When In (A6, I4/mmm) is measured, the density is 7.31 g/cm³ (298 K).
Task: estimate the GGA-PBE result for bcc In.
Answer: lattice parameter a 3.795 angstrom, D$_{calc}$ 6.977 g/cm^3, average nearest-neighbour interatomic distance 3.286 angstrom and closest atom–atom distance 3.286 angstrom

Q: What does GGA-PBEsol give for a (110)-oriented surface of tetragonal CoPt$_3$Ni$_2$ (#123) (5.7 Å thick film)?
A: The average nearest-neighbour interatomic distance is 2.563 angstrom, the slab thickness d between the centres of the outermost atoms is 3.720 angstrom and the closest atom–atom distance is 2.537 angstrom.

Q: What does rVV10 give for Fe substituting for Ni in NbNiSi (F-43m) (1 in 8) (remark: doubtful: it includes the strain energy of another functional's geometry)?
A: The substitution energy is -1.08 eV.

Task: estimate the GGA-PBE result for a thin (0001)-oriented layer of Tl (≈14-Å-thick layer).
Answer: calculated band gap 0.00 eV

Q: What does revPBE give for a free-standing 2D crystal of Ga$_3$Te$_2$S (remark: doubtful: it includes the strain energy of another functional's geometry)?
A: The ΔE$_f$ is -0.45 eV/atom.

Q: What does PBE0@PBE give for a sheet of Sn2SSe (P21/m) (1 layer)?
A: The ionization potential is 4.87 eV.

Task: estimate the DFT-LDA result for a free-standing 2D crystal of WTe$_2$.
Answer: work function φ 4.55 eV

Q: What does GGA-PBEsol give for tetragonal Ga$_2$SbP (#115)?
A: The volume per atom is 24.1 A^3/atom.

Task: estimate the PET-OMat-S (machine-learned potential) result for a (11$\bar{2}$0)-oriented surface of hexagonal Ni$_4$InSb (#187) (4.2 Å thick film).
Answer: specific surface energy 0.93 J/m²

Task: estimate the PBE+D3(BJ) result for a sheet of epsilon-InSe (P-6m2) (2 layers).
Answer: effective mass of electrons 0.15 m0

Q: What does GGA-PBE give for orthorhombic In$_3$PAsSb (#44)?
A: The bulk elastic modulus is 47 GPa.

Task: estimate the PET-OMat-S (machine-learned potential) result for Bi substituting for Sn (site 2 of 2) in rhombohedral MgZnSn$_2$O$_6$ (#146) (1/8 substitution).
Answer: substitution energy 2.64 eV

Q: What does MACE-MPA-0 (machine-learned potential) give for the (100) surface of PdNiGe2 (Pmn21) (7.1 Å film)?
A: The specific surface energy is 1.15 J/m².

Q: What does GGA-PBE give for Sb substituting for Te (site 1 of 4) in monoclinic WMoTe$_4$ (#11) (x_Sb = 12.5%)?
A: The electronic density of states near the Fermi level (within about 0.4 eV) is 0.337 states/eV per atom.

Task: estimate the r²SCAN result for a (110)-oriented surface of vacancy-ordered double perovskite Cs$_2$HfCl$_6$ (10.9 Å thick film).
Answer: EA 2.96 eV

Q: What does r²SCAN+D3(BJ) give for a free-standing 2D crystal of monoclinic Sb$_3$GaSeS$_3$Te$_2$ (#8) (N = 2 layers) (remark: doubtful: the gap is so narrow that the bands may be inverted)?
A: The effective mass of electrons is 0.47 m0.

Q: What does GGA-PBEsol give for a (11$\bar{2}$0)-oriented surface of trigonal GdY$_2$N$_3$ (#164) (3.4 Å thick film)?
A: The average nearest-neighbour interatomic distance is 2.151 angstrom, the slab thickness d between the centres of the outermost atoms is 1.582 angstrom and the closest atom–atom distance is 2.149 angstrom.

Q: What does GGA-PBE give for a (110)-oriented surface of tetragonal WNi (#123) (5.6 Å thick film)?
A: The work function φ is 4.37 eV.

Task: estimate the PW91 result for rhombohedral In$_2$GaAlO$_6$ (#146) (remark: doubtful: it includes the strain energy of another functional's geometry).
Answer: ΔE$_f$ -1.97 eV/atom

Q: What does GGA-PBEsol give for the (110) surface of V2ZnAl (P4/mmm) (3.7 Å film)?
A: The work function φ is 3.98 eV.

Task: estimate the GGA-PBEsol result for a (11$\bar{2}$0)-oriented surface of trigonal InGaAlN$_3$ (#156) (4.9 Å thick film).
Answer: EA 4.38 eV

Task: estimate the GGA-PBEsol result for orthorhombic TiGeO$_4$ (#30).
Answer: mean clamped-ion dielectric constant 5.956

Task: estimate the GGA-PBEsol result for Pb substituting for In in InSb (1/16 substitution).
Answer: lattice parameter a 6.553 angstrom, average distance from the impurity site to the 4 nearest atoms 2.932 angstrom and ΔV$_{atom}$/V$_{atom}$ 1.258 %

Task: estimate the GGA-PBE result for rhombohedral TaNbFe$_4$Al$_2$ (#166).
Answer: elastic stiffness c33 397.8 GPa, elastic stiffness c44 133.5 GPa, Hill-averaged Poisson ratio 0.243, aggregate compressional wave velocity V$_P$ 6.698 km/s, speed of sound (shear waves, polycrystal) 3.901 km/s and elastic Debye temperature θ$_D$ 548.4 K